Formula & Case & Functional & Remark & Result \\
\hline
pristine Pt(111) surface & reaction AlCl3 → AlCl2* + Cl* (dissociative adsorption), 1.07 nm² slab cell & r2SCAN+rVV10 & its electronic state is in doubt & Bader charge of reacting Al (TS) 2.36 e; Bader charge of reacting Cl (TS) -0.41 e \\
otherwise uncovered AlAs(110) & reaction SiH3* → SiH2* + H* (decomposition of an adsorbed fragment; the group's H moves to a surface Al atom that is two bonds from its site, and its Si atom bonds to a surface As atom that is three or more bonds from its site) at two bonded surface atoms (Al-SiH3 and As-H), periodic cell with a 1.36 nm² cross section & r2SCAN+rVV10 & charges from the smooth valence density & Bader partial charge q of the Al reaction center in the transition state 1.99 e; Bader partial charge q of the As reaction center in the transition state -1.75 e; Bader partial charge q of the Si reaction center in the transition state 1.12 e; Bader partial charge q of the H reaction center in the transition state -0.66 e \\
clean (110) face of AlAs & reaction Mg (adatom) + Al (top layer) → Mg (top layer) + Al (adatom) (an adatom's exchange into the top layer), 1.36 nm² slab cell & r2SCAN+rVV10 & - & Bader charge of reacting Al (TS) 0.63 e; Bader charge of reacting Mg (TS) 1.56 e \\
(101) surface of α-cristobalite SiO2 with 4.9 Q³ silanols per nm² & reaction B-O-H* + AlMe3 → B-O-AlMe2* + CH4 (next cycle's ligand exchange; following O-H* + BCl3 → O-BCl2* + HCl and then O-BCl2* + H2O → O-BCl(OH)* + HCl and then O-BCl(OH)* + H2O → O-B(OH)2* + HCl; the grafted B is bonded to one O of the surface), periodic cell with a 1.63 nm² cross section & r2SCAN+rVV10 & charges from the smooth valence density & Bader partial charge q of the Al reaction center in the transition state 2.32 e; Bader partial charge q of the C reaction center in the transition state -0.55 e \\
hydroxylated ZrO2(-111) of the monoclinic phase, with 4.5 bridging OH groups per nm² & reaction O-AlEt2* + H2O → O-AlEt(OH)* + C2H6 (co-reactant's ligand exchange; following O-H* + AlEt3 → O-AlEt2* + C2H6; the grafted Al is bonded to two O of the surface), periodic cell with a 1.33 nm² cross section & r2SCAN+rVV10 & charges from the smooth valence density & Bader partial charge q of the Al reaction center in the transition state 2.43 e; Bader partial charge q of the C reaction center in the transition state -0.58 e; Bader partial charge q of the O reaction center in the transition state -1.35 e; Bader partial charge q of the H reaction center in the transition state 0.46 e \\
AlN(10-10) facet whose top Al atoms each carry one OH and whose top N atoms each carry one H & etch step *Al + *OH + HF(g) + NH3(g) → *Al-F + H2O(g) + NH3(g) (HF turning OH into H2O, with NH3 as the proton's relay), periodic slab with a lateral area of 0.93 nm² & r2SCAN+rVV10 & the saddle covers only a later part of the step; the surface is metastable, as it has a lower form; charges from the smooth valence density & QTAIM charge of the reacting Al atom in the transition state 2.44 e; QTAIM charge of the reacting O atom in the transition state -1.49 e; QTAIM charge of the reacting F atom in the transition state -0.83 e; QTAIM charge of the reacting N atom in the transition state -1.34 e \\